{"formula": "monoclinic LiNH2O3", "sg": "P21/c, no. 14", "case": "2D slab, 2 layers", "xc": "rev-vdW-DF2", "height between the outermost atoms [Å]": 13.03, "mean spacing of the layers [Å]": 7.153}
{"formula": "GaAl2Sb3", "sg": "P3m1", "case": "(11-20) surface, 4.3 Å film", "xc": "DFT-PBE", "remark": "doubtful: it includes the strain energy of another functional's geometry", "surface energy [J/m2]": 0.45}
{"formula": "zinc-blende ZnO", "xc": "DFT-PBE", "longitudinal speed of sound in a polycrystal [km/s]": 5.786, "transverse speed of sound in a polycrystal [km/s]": 2.732, "elastic Debye temperature [K]": 396.4, "observed": "ZnO (P63mc): longitudinal speed of sound = 6.33 km/s, transverse speed of sound = 2.72 km/s, Debye temperature = 416 K"}
{"formula": "triclinic Ti2NbVO8", "sg": "P1, no. 1", "xc": "optB88-vdW", "net magnetic moment [μB/atom]": 0.16}
{"formula": "Ta4WC5", "sg": "I4/m", "xc": "DFT-PBE", "remark": "without LO-TO splitting", "highest zone-center phonon frequency [cm-1]": 642}
{"formula": "marcasite-type iron diphosphide (010)", "sg": "Pnnm, no. 58", "case": "14.0 Å film", "xc": "DFT (LDA)", "remark": "doubtful", "work function [eV]": 5.41}
{"formula": "BN", "case": "Sn substituting for B in a sheet, 1 in 16", "xc": "HSE06@PBE", "calculated widest gap near the Fermi level [eV]": 3.792, "calculated gap between filled and empty levels [eV]": 1.423, "net spin moment of the cell [μB]": 1, "largest spin moment on one atom [μB]": 0.192}
{"formula": "CoAuIn4", "sg": "R-3m", "xc": "MACE-MPA-0 (machine-learned potential)", "lowest optical phonon at the zone centre (negative if imaginary) [cm⁻¹]": 58.23}
{"formula": "Sc2ZnGeO6", "sg": "R3", "case": "F substituting for O (4-fold site), 16.7% F", "xc": "PW91", "remark": "doubtful", "net spin moment of the cell [μB]": 0.452, "largest spin moment on one atom [μB]": 0.154}
{"formula": "monoclinic TaNbO5", "sg": "Cm, no. 8", "xc": "PBEsol+U", "volume [Å³/atom]": 13.8}
{"formula": "A-type Y2O3", "sg": "P-3m1", "xc": "HSE06@PBE", "calculated smallest direct gap [eV]": 6.077, "observed": "Y2O3 (Ia-3): band gap = 5.6 eV (approximate value)"}
{"formula": "monoclinic hafnium titanate (010)", "sg": "Pc, no. 7", "case": "9.9 Å film", "xc": "DFT (r2SCAN)", "calculated band gap [eV]": 3.48, "observed": "HfTiO4 (orthorhombic, Pbcn): optical gap = 3.42 eV (film, as deposited, indirect allowed transition, XPS Hf:Ti 0.48:0.52, optical absorption)"}
{"formula": "tetragonal Ba2CaWS6", "sg": "I4/m, no. 87", "case": "Y_Ba center, 1 in 6", "xc": "DFT-PBEsol", "remark": "doubtful: the moment doesn't fit the electron count, so bands are partly filled on this k-mesh", "net spin moment of the cell [μB]": 0.553, "largest spin moment on one atom [μB]": 0.125}
{"formula": "Ga2AlN3", "sg": "Imm2", "case": "neutral Al-on-Ga antisite, 30-atom cell, from the pure elements", "xc": "SevenNet-0 (machine-learned potential)", "formation energy [eV]": -1.87}
{"formula": "monoclinic In3Ga3AsSb5", "sg": "Cm, no. 8", "xc": "PBE+D3", "formation energy [eV/atom]": -0.16}
{"formula": "orthorhombic Ti2GeSi3 (110)", "sg": "C2221, no. 20", "case": "17.9 Å film", "xc": "DFT-PBE", "density of states within about 0.2 eV of the Fermi level [states/eV per atom]": 0.485}
{"formula": "Nb6InSn", "sg": "Pm-3", "case": "neutral In vacancy, 32-atom cell, from the pure elements", "xc": "PET-OMat-S (machine-learned potential)", "formation energy [eV]": 3.20}
{"formula": "trigonal TaSiC2", "sg": "P3m1, no. 156", "xc": "r²SCAN+D3(BJ)-ATM", "density of states within about 0.4 eV of the Fermi level [states/eV per atom]": 0.221}
{"formula": "NbW", "sg": "Cmmm", "case": "(010) surface, 6.7 Å film", "xc": "WC", "calculated band gap [eV]": 0.00}
{"formula": "rhombohedral AlBN2", "sg": "R3m, no. 160", "case": "Vac_Al[0] center, 28-atom cell, from the pure elements", "xc": "DFT (r2SCAN)", "formation energy [eV]": 7.61}
{"formula": "orthorhombic titanium(II) selenide", "sg": "Pnma, no. 62", "case": "Sn_Ti center, 25% Sn", "xc": "DFT-PBEsol", "density of states within about 0.4 eV of the Fermi level [states/eV per atom]": 0.673}
{"formula": "orthorhombic SrPbS2O8", "sg": "Pmc21, no. 26", "xc": "MACE-MPA-0 (machine-learned potential)", "highest zone-centre vibration of the computed cell [cm⁻¹]": 1154}
{"formula": "monoclinic SnPtTe4", "sg": "P2/m, no. 10", "case": "Sb_Sn center, 1 in 4", "xc": "DFT (r2SCAN)", "remark": "doubtful: it includes the strain energy of another functional's geometry", "substitution energy [eV]": 0.43}
{"formula": "monoclinic YScTa2O8", "sg": "P2, no. 3", "case": "Li_i[0] center, 24-atom cell, from the pure elements", "xc": "MACE-MPA-0 (machine-learned potential)", "formation energy [eV]": -0.27}
{"formula": "MgCdSSe", "sg": "P3m1", "case": "(11-20) surface, 8.3 Å film", "xc": "PBE0@PBE", "calculated smallest direct gap [eV]": 3.740}
{"formula": "rhombohedral RuPdSi4", "sg": "R-3m, no. 166", "case": "As_Si center (10-fold site), 25% As", "xc": "DFT-PBEsol", "density of states within about 0.4 eV of the Fermi level [states/eV per atom]": 0.367}
{"formula": "orthorhombic ZrTiSi2 (100)", "sg": "Pmn21, no. 31", "case": "9.2 Å film", "xc": "r²SCAN+SOC", "density of states within about 0.2 eV of the Fermi level [states/eV per atom]": 0.470}
{"formula": "trigonal Al6As2PSb3", "sg": "P31m, no. 157", "case": "Sn_Al center (next to 1 As and 3 Sb), 1 in 18", "xc": "DFT-PBEsol", "lattice constant a [Å]": 7.245, "lattice constant c [Å]": 6.818, "mean distance from the doped site to its 4 nearest neighbours [Å]": 2.738, "change in volume per atom [%]": 1.148}
{"formula": "NiRh3Cu2Al2", "sg": "Fmm2", "xc": "RPBE", "density of states within about 0.4 eV of the Fermi level [states/eV per atom]": 0.813}
{"formula": "orthorhombic CdInGaO4", "sg": "Imma, no. 74", "xc": "PBE+D3(BJ)", "calculated widest gap near the Fermi level [eV]": 1.018, "calculated gap between filled and empty levels [eV]": 1.018}
{"formula": "orthorhombic Ni2SiGe (010)", "sg": "Pmc21, no. 26", "case": "11.3 Å film", "xc": "DFT-PBE", "density of states within about 0.2 eV of the Fermi level [states/eV per atom]": 0.504}
{"formula": "hexagonal SrPtAs", "sg": "P63/mmc, no. 194", "case": "Ge_As center, 1 in 8", "xc": "AM05", "remark": "doubtful: it includes the strain energy of another functional's geometry", "substitution energy [eV]": 0.54}